MgHg2Zn3Te6 (P3m1) was studied in DD-RSH-CAM, where its calculated lowest direct band-gap energy E_dir equals 1.365 eV.

ordered Rb0.5K1.5S (P-4m2, tetragonal) (on the lattice of CsK3S2) was studied in GAM, where its calculated band gap equals 1.87 eV.

BaLaO2Cl (P4mm) was studied in HSE06, where its calculated band gap equals 4.61 eV.

BaSr3Mg2Sb4 (Cm, monoclinic) was studied in HSE06, where its calculated band gap equals 1.42 eV.

Within HISS, PtZnGe4N4 (P4_2/mcm, tetragonal) (remark: without LO-TO splitting) is found to have a highest optical phonon frequency at Γ of 1234 cm^-1.

Within MACE-MPA-0 (machine-learned potential), Sn2PbSi (I-42d, tetragonal) (remark: without LO-TO splitting) is found to have a highest optical phonon frequency at Γ of 243 cm^-1.

Within r2SCAN+D3(BJ), ordered InSe2.5S0.5 (P1, triclinic) (+2% uniaxial strain along [001], other dimensions held) is found to have a strain energy of 1.437 meV per atom and an applied uniaxial stress (σ > 0 for tension) of 0.788 GPa.

Within r2SCAN, MnF3 (R-3c, rhombohedral) (on the lattice of CoF3) is found to have a mean distance to the closest neighbouring atom of 1.904 angstrom and an average distance from the Mn site to its 6 nearest neighbors of 1.904 angstrom.